Simulation summary

Within MACE-MPA-0 (machine-learned potential), Nb2V2Si3 [C2/m, #12] is found to have an E_form of -0.39 eV atom⁻¹.

MgNi2Si3 [I4/mmm] was studied in r²SCAN, where its E_form equals -0.30 eV atom⁻¹.

Within AM05, AuBiTe [C2/c] (remark: doubtful: it includes the strain energy of another functional's geometry) is found to have an E_form of -0.11 eV atom⁻¹.

Within LDA, In6O [R-3m, #166] (remark: doubtful: it includes the strain energy of another functional's geometry) is found to have an E_form of -0.18 eV atom⁻¹.

HfTaNb2Ni4Si8 [I4mm, #107] (FM ordering) was studied in HSE (remark: doubtful: it includes the strain energy of another functional's geometry), where its E_form equals -0.63 eV atom⁻¹.

Within MACE-MPA-0 (machine-learned potential), LaPd4Si [Cmmm, #65] is found to have an E_form of -0.81 eV atom⁻¹.

Within mBEEF, Ca3Cd4In2 [C2/m, #12] (remark: doubtful: it includes the strain energy of another functional's geometry) is found to have an E_form of -0.47 eV atom⁻¹.

Within GGA-PBEsol, Pd3Al [I4/mmm, #139] is found to have an E_form of -0.62 eV atom⁻¹.

Within rMS-RPBEl, Ca2Ir3Pb [R-3m] is found to have an E_form of -0.16 eV atom⁻¹.

Within SevenNet-0 (machine-learned potential), Co2NiAl3 [P3m1] is found to have an E_form of -0.08 eV atom⁻¹.

Within r²SCAN, Co2Cu3Pt3 [Pm, #6] is found to have an E_form of -0.07 eV atom⁻¹.

Within HSE, CuZrN2 [P3m1] is found to have an E_form of -0.47 eV atom⁻¹.

Within GGA-PBEsol, Ca2OSe [P4/nmm, #129] is found to have an E_form of -2.46 eV atom⁻¹.

Within r²SCAN, Y3Sc3B2N8 [R3m] is found to have an E_form of -1.00 eV atom⁻¹.

Zr2Sn2S7Se [P3m1] was studied in r2SCAN+D3(BJ), where its E_form equals -1.22 eV atom⁻¹.

CuV2Se6 [C2/m, #12] was studied in rev-vdW-DF2, where its E_form equals -0.47 eV atom⁻¹.

Within LDA, Pt2Se3 [R-3m] (remark: doubtful: it includes the strain energy of another functional's geometry) is found to have an E_form of -0.27 eV atom⁻¹.

LaPtSbO6 [P-31m, #162] was studied in r2SCAN+rVV10 (remark: doubtful: it includes the strain energy of another functional's geometry), where its E_form equals -2.00 eV atom⁻¹.

Within rMS-RPBEl, Ta2NbB6 [R-3m, #166] is found to have an E_form of -0.67 eV atom⁻¹.

Ga3PAs2 [Immm, #71] was studied in r²SCAN, where its E_form equals -0.04 eV atom⁻¹.

Within GGA-PBEsol, Pt3CuGe6 [R-3m, #166] is found to have an E_form of -0.29 eV atom⁻¹.

Within rev-vdW-DF2, Ti4ZrS10 [P-3m1, #164] is found to have an E_form of -1.50 eV atom⁻¹.

CoPtPd6Si8 [Pm, #6] was studied in LDA (remark: doubtful: it includes the strain energy of another functional's geometry), where its E_form equals -0.64 eV atom⁻¹.

Ru2NiAl [Fm-3m, #225] was studied in GGA-PBEsol, where its E_form equals -0.15 eV atom⁻¹.